* clean Mo(110) surface, reaction MoO2(acac)2 → C10H13MoO6* + H* (by C-H scission; MoO2(acac)2 = bis(acetylacetonato)dioxomolybdenum) at a full inhibitor layer of aniline (bound by aniline → C6H6N* + ½ H2; 2.6 per nm²), in-plane cell area 1.54 nm², pressure of the gas 10 Pa: transition-state theory on rev-vdW-DF2//r2SCAN+rVV10 (remark: not checked against measurements; a product has no bond to the surface, and might desorb; assumes that the H is carried off; with estimated vibrations) log10(net TOF / s⁻¹) at 150 °C, without competing reactions -9.7, log10(net TOF / s⁻¹) at 250 °C, without competing reactions -8.9, log10(net TOF / s⁻¹) at 350 °C, without competing reactions -8.3
* amorphous TiO2 with 4.1 OH per nm², reaction [C2H3O2]* + HfCl4 → Cl* + [C2H3O2]HfCl3* at a full inhibitor layer of acetic acid (bound by AcOH + OH* → C2H3O2* + H2O; 4.1 per nm²), less one molecule per cell,, 1.46 nm² cell, gas at 10 Pa: transition-state theory on ωB97M-V//r2SCAN+rVV10 (remark: not checked against measurements; one patch of a glass that a learned potential made; the product can fall back, so it assumes a further step that takes 1 s; with estimated vibrations) log10(net TOF / s⁻¹) at 150 °C, without competing reactions 1.5, log10(net TOF / s⁻¹) at 250 °C, without competing reactions 0.7, log10(net TOF / s⁻¹) at 350 °C, without competing reactions -1.6
* dehydrated amorphous SiO2 with 1.4 free OH groups per nm² and strained, exposed Si atoms, reaction GeCl4 → GeCl3* + Cl*, in-plane cell area 1.45 nm², pressure of the gas 10 Pa: transition-state theory on rev-vdW-DF2//r2SCAN+rVV10 (remark: this method missed its lab check on sticking probabilities; one patch of a glass that a learned potential made; the product can fall back, so it assumes a further step that takes 1 s; the slab has a lower form; with estimated vibrations) log10(net TOF / s⁻¹) at 150 °C, without competing reactions -4.0, log10(net TOF / s⁻¹) at 250 °C, without competing reactions -5.7, log10(net TOF / s⁻¹) at 350 °C, without competing reactions -6.8, log10(net TOF / s⁻¹) at 450 °C, without competing reactions -7.6
* a-Al2O3 (7.2 OH/nm²), reaction OH* + MeSO3H → O3SMe* + H2O (MeSO3H = methanesulfonic acid), in-plane cell area 1.11 nm², pressure of the gas 10 Pa: transition-state theory on rev-vdW-DF2//r2SCAN+rVV10 (remark: this method missed its lab check on sticking probabilities; an upper limit; no saddle was found; one patch of a glass that a learned potential made; the slab has a lower form; with estimated vibrations) log10(net TOF / s⁻¹) at 150 °C, without competing reactions 4.2, log10(net TOF / s⁻¹) at 250 °C, without competing reactions 4.0, log10(net TOF / s⁻¹) at 350 °C, without competing reactions 3.7, log10(net TOF / s⁻¹) at 450 °C, without competing reactions 3.5
* clean W(110) surface, reaction Hf(OtBu)4 → C16H35HfO4* + H* (by C-H scission; Hf(OtBu)4 = tetrakis(tert-butoxo)hafnium) at a full inhibitor layer of butylphosphonic acid (bound by BuPO3H2 → PC4H10O3* + ½ H2; 5.4 per nm²), in-plane cell area 1.48 nm², pressure of the gas 10 Pa: transition-state theory on r2SCAN+rVV10 (remark: not checked against measurements; a surface atom is drawn up, over an unknown barrier; from a constrained structure, not a true saddle; the final products' energy is unknown; with estimated vibrations) log10(net TOF / s⁻¹) at 150 °C, without competing reactions -91.6, log10(net TOF / s⁻¹) at 250 °C, without competing reactions -75.5, log10(net TOF / s⁻¹) at 350 °C, without competing reactions -64.5
* Cu2O(100) with 5.6 bridging OH per 100 Å² (model for the native oxide on copper), reaction O-H* + HfI4 → O-HfI3* + HI, in-plane cell area 1.43 nm², pressure of the gas 10 Pa: transition-state theory on HSE06-D3(BJ)//r2SCAN+rVV10 (remark: r2SCAN+rVV10 missed its lab check on sticking probabilities; includes a rearrangement of the surface; with estimated vibrations) log10(net TOF / s⁻¹) at 150 °C, without competing reactions -2.8, log10(net TOF / s⁻¹) at 250 °C, without competing reactions 0.1, log10(net TOF / s⁻¹) at 350 °C, without competing reactions 2.1, log10(net TOF / s⁻¹) at 450 °C, without competing reactions 3.3
* a-Si3N4 with 4.3 NH2/nm² and 4.3 NH/nm², reaction SiMe2Cl2 → SiC2H6Cl* + Cl* (SiMe2Cl2 = dichlorodimethylsilane), in-plane cell area 1.16 nm², pressure of the gas 10 Pa: transition-state theory on HSE06-D3(BJ)//r2SCAN+rVV10 (remark: r2SCAN+rVV10 missed its lab check on sticking probabilities; its edge-sharing tetrahedra may be unusually reactive; one patch of a glass that a learned potential made; the product can fall back, so it assumes a further step that takes 1 s; the slab has a lower form; with estimated vibrations) log10(net TOF / s⁻¹) at 150 °C, without competing reactions -3.2, log10(net TOF / s⁻¹) at 250 °C, without competing reactions -4.5, log10(net TOF / s⁻¹) at 350 °C, without competing reactions -6.0, log10(net TOF / s⁻¹) at 450 °C, without competing reactions -7.1
* a-HfO2 (6.7 OH/nm²), reaction O-H* + HfCp2Cl2 → O-Hf(C5H5)Cl2* + CpH (HfCp2Cl2 = dichlorobis(cyclopentadienyl)hafnium) at a full inhibitor layer of acetylacetone (enol) (bound by Hacac + OH* → C5H7O2* + H2O; 3.3 per nm²), in-plane cell area 1.19 nm², pressure of the gas 10 Pa: transition-state theory on r2SCAN+rVV10 (remark: not checked against measurements; from a constrained structure, not a true saddle; one patch of a glass that a learned potential made; the final products' energy is unknown; with estimated vibrations) log10(net TOF / s⁻¹) at 150 °C, without competing reactions -41.9, log10(net TOF / s⁻¹) at 250 °C, without competing reactions -34.4, log10(net TOF / s⁻¹) at 350 °C, without competing reactions -29.2